Simulation summary

Q: What does DFT-PBEsol give for Cs2PdS2 (Cmc21) (-1.2% biaxial strain in the (100) plane)?
A: The E(ε) − E(0) is 1.806 meV atom⁻¹ and the average of the two in-plane principal stresses (tension taken as positive) is -0.837 GPa.

Q: What does PET-OMat-S (machine-learned potential) give for orthorhombic HfZrCo2Zn2 (Amm2) (shear strain of +4.5% between the [010] and [100] directions)?
A: The E(ε) − E(0) is 8.737 meV atom⁻¹ and the shear stress component is 4.033 GPa.

Q: What does rVV10 give for C10H4Cl5NO2S (P-1) (-1% uniaxial strain along [001])?
A: The E(ε) − E(0) is 0.044 meV atom⁻¹ and the uniaxial stress (tension positive) is -0.125 GPa.

Q: What does PET-OMat-S (machine-learned potential) give for trigonal RuRh4Ni5 (P3m1) (+1.5% equibiaxial strain in (0001))?
A: The E(ε) − E(0) is 6.855 meV atom⁻¹ and the average of the two in-plane principal stresses (tension taken as positive) is 5.587 GPa.

Task: estimate the r2SCAN+D3(BJ)-ATM+SOC result for BaMg2Si2O7 (C2/c) (-1% uniaxial strain along [100]).
Answer: E(ε) − E(0) 0.324 meV atom⁻¹ and uniaxial stress (tension positive) -0.820 GPa

Task: estimate the SevenNet-l3i5+D3(BJ) (machine-learned potential) result for monoclinic SnPt2O6 (C2/m) (shear strain of +3% between the [001] and [010] directions).
Answer: E(ε) − E(0) 1.470 meV atom⁻¹ and shear stress component 1.235 GPa

Q: What does MACE-MPA-0 (machine-learned potential) give for rhombohedral CdCr2VO6 (R3) (uniaxial [11-20] strain of +1%)?
A: The E(ε) − E(0) is 0.642 meV atom⁻¹ and the uniaxial stress (tension positive) is 1.875 GPa.

Task: estimate the MACE-MPA-0 (machine-learned potential) result for orthorhombic NiSi (Pnma) (shear strain of +4.5% between the [001] and [010] directions).
Answer: E(ε) − E(0) 8.147 meV atom⁻¹ and shear stress component 4.770 GPa

Q: What does SevenNet-l3i5 (machine-learned potential) give for monoclinic AuAg4CuSn4 (Pm) (+1% (100) biaxial strain, out-of-plane dimension fixed)?
A: The E(ε) − E(0) is 1.878 meV atom⁻¹ and the average of the two in-plane principal stresses (tension taken as positive) is 1.333 GPa.

Q: What does vdW-DF-cx give for Ca2PbCl6 (P-31m) (+0.75% biaxial strain in the (0001) plane)?
A: The E(ε) − E(0) is 0.456 meV atom⁻¹ and the average of the two in-plane principal stresses (tension taken as positive) is 0.335 GPa.

Task: estimate the PET-OMAD-S (machine-learned potential) result for trigonal La3BiSe2 (P-3m1) (+1% equibiaxial strain in (0001)).
Answer: E(ε) − E(0) 1.010 meV atom⁻¹ and average of the two in-plane principal stresses (tension taken as positive) 0.477 GPa

Task: estimate the SevenNet-0 (machine-learned potential) result for rhombohedral NaNCO (R3m) (+2.4% equibiaxial strain in (0001)).
Answer: E(ε) − E(0) 2.108 meV atom⁻¹ and average of the two in-plane principal stresses (tension taken as positive) 0.885 GPa